DFT results

Q: What does DFT-PBEsol give for the $\mathrm{P_{O}}$ defect (site 8 of 9) in Pb$_3$Zr$_2$TiO$_9$ (Pm) (doped with 5.56% phosphorus)?
A: The lattice constant a is 4.012 Å, the lattice constant b is 3.977 Å, the lattice constant c is 13.76 Å, the mean distance from the doped site to its 2 nearest neighbours is 2.729 Å and the change in volume per atom is 5.570 %.

Q: What does optB88-vdW give for collapsed tetragonal calcium iron arsenide?
A: The calculated band gap is 0.00 eV.